Task: estimate the scalar-relativistic r2SCAN result for a neutral Mo atom interacting with a neutral W atom in vacuum (projectile: Mo, target: W at rest, energy: lab frame, scattering: classical, potential: repulsive part, state: lowest found) (remark: not checked against measurements).
Answer: nuclear stopping cross section at 152 eV 318 eV Å², nuclear stopping cross section at 457 eV 655 eV Å², nuclear stopping cross section at 1522 eV 1310 eV Å² and nuclear stopping cross section at 4566 eV 2200 eV Å²

Q: What does scalar-relativistic r2SCAN give for a neutral Be atom interacting with a neutral I atom in vacuum (projectile: Be, target: I at rest, energy: lab frame, scattering: classical, potential: repulsive part, state: lowest found) (remark: not checked against measurements)?
A: The nuclear stopping cross section at 107 eV is 36.0 eV Å², the nuclear stopping cross section at 321 eV is 56.9 eV Å² and the nuclear stopping cross section at 1071 eV is 83.0 eV Å².

Q: What does scalar-relativistic r2SCAN give for a neutral Al atom interacting with a neutral Hf atom in vacuum (projectile: Hf, target: Al at rest, energy: lab frame, scattering: classical, potential: repulsive part, state: lowest found) (remark: not checked against measurements)?
A: The nuclear stopping cross section at 762 eV is 680 eV Å², the nuclear stopping cross section at 2285 eV is 1210 eV Å², the nuclear stopping cross section at 7615 eV is 2050 eV Å² and the nuclear stopping cross section at 22846 eV is 3110 eV Å².

Q: What does scalar-relativistic r2SCAN give for an isolated pair of neutral Sr and Sb atoms (lowest electronic state found, classical scattering by the repulsive part of the potential, Sb striking Sr at rest, by laboratory energy) (remark: not checked against measurements)?
A: The nuclear stopping cross section at 239 eV is 647 eV Å², the nuclear stopping cross section at 717 eV is 1180 eV Å², the nuclear stopping cross section at 2390 eV is 2160 eV Å² and the nuclear stopping cross section at 7169 eV is 3410 eV Å².

Task: estimate the scalar-relativistic r2SCAN result for a neutral Cd atom interacting with a neutral In atom in vacuum (projectile: In, target: Cd at rest, energy: lab frame, scattering: classical, potential: repulsive part, state: lowest found) (remark: not checked against measurements).
Answer: nuclear stopping cross section at 202 eV 549 eV Å², nuclear stopping cross section at 606 eV 1070 eV Å², nuclear stopping cross section at 2021 eV 1990 eV Å² and nuclear stopping cross section at 6064 eV 3260 eV Å²

Task: estimate the scalar-relativistic r2SCAN result for a neutral Ar atom interacting with a neutral Zr atom in vacuum (projectile: Ar, target: Zr at rest, energy: lab frame, scattering: classical, potential: repulsive part, state: lowest found) (remark: not checked against measurements).
Answer: nuclear stopping cross section at 144 eV 260 eV Å², nuclear stopping cross section at 431 eV 459 eV Å², nuclear stopping cross section at 1438 eV 753 eV Å² and nuclear stopping cross section at 4314 eV 1080 eV Å²

Task: estimate the scalar-relativistic r2SCAN result for a neutral K atom interacting with a neutral Cu atom in vacuum (projectile: Cu, target: K at rest, energy: lab frame, scattering: classical, potential: repulsive part, state: lowest found) (remark: not checked against measurements).
Answer: nuclear stopping cross section at 263 eV 394 eV Å², nuclear stopping cross section at 788 eV 698 eV Å², nuclear stopping cross section at 2625 eV 1240 eV Å² and nuclear stopping cross section at 7876 eV 1830 eV Å²

Q: What does scalar-relativistic r2SCAN give for a neutral Sb atom interacting with a neutral Xe atom in vacuum (projectile: Sb, target: Xe at rest, energy: lab frame, scattering: classical, potential: repulsive part, state: lowest found) (remark: not checked against measurements)?
A: The nuclear stopping cross section at 193 eV is 599 eV Å², the nuclear stopping cross section at 578 eV is 1110 eV Å², the nuclear stopping cross section at 1927 eV is 2080 eV Å² and the nuclear stopping cross section at 5782 eV is 3300 eV Å².